Computed values

formula & system & theory & remark & result \\
\hline
clean (110) surface of tungsten & reaction [CH3O3S]* + MoCl5 → Cl* + [CH3O3S]MoCl4* at a full inhibitor layer of methanesulfonic acid (bound by MeSO3H → CH3SO3* + ½ H2; 6.1 per nm²), less one molecule per cell,, at a gas pressure of 10 Pa, in a 1.48 nm² simulation cell & transition-state theory on optB88-vdW//r²SCAN+rVV10 & not checked against measurements; the reference layer relaxed to a lower form; with estimated vibrations & log10[k(400 °C)/s⁻¹] for the adsorbed precursor state reacting -3.4 \\
bare Cu(111) & reaction SiH3(nBu) → C4H11Si* + H* (by C-H scission; SiH3(nBu) = butylsilane), 0.88 nm² cell, gas at 10 Pa & transition-state theory on rev-vdW-DF2//r²SCAN+rVV10 & this method missed its lab check on sticking probabilities; with estimated vibrations & log10[k(250 °C)/s⁻¹] for the adsorbed precursor state reacting 1.4 \\
bare Mo(110) & reaction [C6H5N]H* + MoCp2H2 → [C6H5N]MoH(C5H5)2* + H2 (MoCp2H2 = bis(cyclopentadienyl)dihydridomolybdenum) at a full inhibitor layer of aniline (bound by aniline → C6H6N* + ½ H2; 2.6 per nm²), 1.54 nm² cell, gas at 10 Pa & transition-state theory on rev-vdW-DF2//r²SCAN+rVV10 & not checked against measurements; from a constrained structure, not a true saddle; with estimated vibrations & log10[k(250 °C)/s⁻¹] for the adsorbed precursor state reacting -18.4 \\
amorphous SiO₂ with a methylated surface, used as a model of SiOCH, having 2.8 Si-CH₃ and 1.4 OH per square nanometer & reaction O-H* + Ru(tmm)(CO)3 → O-Ru(CO)3(tmm·H)* (Ru(tmm)(CO)3 = tricarbonyl(trimethylenemethane)ruthenium) at a full inhibitor layer of (dimethylamino)dimethyl(octyl)silane (bound by SiMe2(nOct)(NMe2) + H* → SiC10H23* + C2H7N; 0.7 per nm²), at a gas pressure of 10 Pa, in a 1.45 nm² simulation cell & transition-state theory on rev-vdW-DF2//r²SCAN+rVV10 & not checked against measurements; one patch of a glass that a learned potential made; the slab may have a lower form; with estimated vibrations & log10[k(250 °C)/s⁻¹] for the adsorbed precursor state reacting -12.5 \\
clean (0001) surface of ruthenium & reaction MeSH → CH3S* + H* (MeSH = methanethiol), at a gas pressure of 10 Pa, in a 1.01 nm² simulation cell & transition-state theory on rev-vdW-DF2//r²SCAN+rVV10 & this method missed its lab check on sticking probabilities; with estimated vibrations & log10[k(250 °C)/s⁻¹] for the adsorbed precursor state reacting 11.2 \\
TiN(100) (clean surface) & reaction [C2H5O]* + HfCl4 → Cl* + [C2H5O]HfCl3 at a full inhibitor layer of ethanol (bound by EtOH → C2H5O* + ½ H2; 6.7 per nm²), at a gas pressure of 10 Pa, in a 1.78 nm² simulation cell & transition-state theory on rev-vdW-DF2//r²SCAN+rVV10 & not checked against measurements; from a constrained structure, not a true saddle; the constraint may raise the top; with estimated vibrations & log10[k(250 °C)/s⁻¹] for the adsorbed precursor state reacting -5.7 \\
Si(100)-(2×1) with H-Si-Si-H surface dimers (one H per dimer atom) & reaction Si-H* + MoO2Cl2 → Si-Cl* + MoHO2Cl at a full inhibitor layer of butylphosphonic acid (bound by BuPO3H2 + H* → PC4H10O3* + H2; 5.1 per nm²), at a gas pressure of 10 Pa, in a 1.18 nm² simulation cell & transition-state theory on HSE06-D3(BJ)//r²SCAN+rVV10 & not checked against measurements; a higher saddle may lie on the way; from a constrained structure, not a true saddle; the true top may be higher; with estimated vibrations & log10[k(400 °C)/s⁻¹] for the adsorbed precursor state reacting -4.4 \\
hydroxylated m-ZrO₂(-111) slab carrying 4.5 bridging OH per nm² & reaction [C6H6N]* + Ru(tmm)(CO)3 → [C6H6N]Ru(tmm)(CO)2* + CO (Ru(tmm)(CO)3 = tricarbonyl(trimethylenemethane)ruthenium) at a full inhibitor layer of aniline (bound by aniline + OH* → C6H6N* + H2O; 2.3 per nm²), less one molecule per cell,, at a gas pressure of 10 Pa, in a 1.33 nm² simulation cell & transition-state theory on HSE06-D3(BJ)//r²SCAN+rVV10 & not checked against measurements; an unconfirmed saddle; with estimated vibrations & log10[k(250 °C)/s⁻¹] for the adsorbed precursor state reacting -7.3 \\
a-HfO₂ slab with 6.7 surface OH per nm² & reaction O-[C4H12NSi]* + HfCpCl3 → O-Hf(C5H5)Cl2* + [C4H12NSi]Cl (HfCpCl3 = trichloro(cyclopentadienyl)hafnium) at a full inhibitor layer of bis(dimethylamino)dimethylsilane (bound by SiMe2(NMe2)2 + H* → SiC4H12N* + C2H7N; 1.7 per nm²), at a gas pressure of 10 Pa, in a 1.19 nm² simulation cell & transition-state theory on HSE06-D3(BJ)//r²SCAN+rVV10 & not checked against measurements; an unconfirmed saddle; one patch of a glass that a learned potential made; with estimated vibrations & log10[k(250 °C)/s⁻¹] for the adsorbed precursor state reacting -7.7 \\
amorphous Si₃N₄ surface with 4.3 NH₂ nm⁻² and 4.3 NH nm⁻² & reaction [CH3O3S]* + HfCl4 → Cl* + [CH3O3S]HfCl3 at a full inhibitor layer of methanesulfonic acid (bound by MeSO3H + NH2* → CH3SO3* + NH3; 3.4 per nm²), less one molecule per cell,, at a gas pressure of 10 Pa, in a 1.16 nm² simulation cell & transition-state theory on optB88-vdW//r²SCAN+rVV10 & not checked against measurements; its edge-sharing tetrahedra may be unusually reactive; one patch of a glass that a learned potential made; the slab has a lower form; with estimated vibrations & log10[k(250 °C)/s⁻¹] for the adsorbed precursor state reacting -7.3 \\
a-TiO₂ slab with 4.1 surface OH per nm² & reaction MoOCl4 → MoOCl3* + Cl*, at a gas pressure of 10 Pa, in a 1.46 nm² simulation cell & transition-state theory on optB88-vdW//r²SCAN+rVV10 & r2SCAN+rVV10 missed its lab check on sticking probabilities; a lower path may exist; one patch of a glass that a learned potential made & log10[k(250 °C)/s⁻¹] for the adsorbed precursor state reacting 7.0 \\
a-Al₂O₃ slab with 7.2 surface OH per nm² & reaction O-H* + Hf(NMe2)4 → O-Hf(NMe2)3* + HNMe2 (Hf(NMe2)4 = tetrakis(dimethylamido)hafnium) at a full inhibitor layer of aniline (bound by aniline + OH* → C6H6N* + H2O; 4.5 per nm²), less one molecule per cell,, at a gas pressure of 10 Pa, in a 1.11 nm² simulation cell & transition-state theory on rev-vdW-DF2//r²SCAN+rVV10 & not checked against measurements; from a constrained structure, not a true saddle; one patch of a glass that a learned potential made; the slab has a lower form; with estimated vibrations & log10[k(250 °C)/s⁻¹] for the adsorbed precursor state reacting -36.2 \\
clean (111) surface of platinum & reaction MoCl5 → MoCl4* + Cl* at a full inhibitor layer of ethanol (bound by EtOH → C2H5O* + ½ H2; 4.2 per nm²), at a gas pressure of 10 Pa, in a 1.67 nm² simulation cell & transition-state theory on rev-vdW-DF2//r²SCAN+rVV10 & not checked against measurements; from a constrained structure, not a true saddle; the reference layer relaxed to a lower form; with estimated vibrations & log10[k(400 °C)/s⁻¹] for the adsorbed precursor state reacting 10.4 \\
Ge(100)-(2×1), with one H on each dimer atom & reaction Ge-H* + SiH3Cl → Ge-SiH2Cl* + H2, 1.28 nm² cell, gas at 10 Pa & transition-state theory on optB88-vdW//r²SCAN+rVV10 & r2SCAN+rVV10 missed its lab check on sticking probabilities; with estimated vibrations & log10[k(250 °C)/s⁻¹] for the adsorbed precursor state reacting -6.0 \\
amorphous Ta₂O₅ with 4.7 OH per nm², carrying the product of O-H* + MoO₂Cl₂ → O-MoO₂Cl* + HCl & reaction MoO2Cl* + H2 → MoHOCl(OH)*, at a gas pressure of 10 Pa, in a 1.27 nm² simulation cell & transition-state theory on HSE06-D3(BJ)//r²SCAN+rVV10 & not checked against measurements; one patch of a glass that a learned potential made; the adsorbed and transition states count from slightly different forms of the surface; the precursor's own reaction is doubtful; the reference surface relaxed to a lower form; the slab has a lower form; with estimated vibrations & log10[k(250 °C)/s⁻¹] for the adsorbed precursor state reacting -4.2 \\
Cu₂O(100) model of the Cu native oxide, with 5.6 bridging OH sites per nm² & reaction O-[C3H9Si]* + Ru(EtCp)2 → O-Ru(EtCp)* + [C3H9Si]EtCp (Ru(EtCp)2 = bis(ethylcyclopentadienyl)ruthenium) at a full inhibitor layer of (dimethylamino)trimethylsilane (bound by SiMe3(NMe2) + H* → SiC3H9* + C2H7N; 2.8 per nm²), at a gas pressure of 10 Pa, in a 1.43 nm² simulation cell & transition-state theory on HSE06-D3(BJ)//r²SCAN+rVV10 & not checked against measurements; from a constrained structure, not a true saddle; with estimated vibrations & log10[k(250 °C)/s⁻¹] for the adsorbed precursor state reacting -45.1 \\